At the PET-OMat-S (machine-learned potential) level, CoAuCu (P3m1, trigonal) (at 7.5 GPa) shows a volume of 13.3 Å³/atom.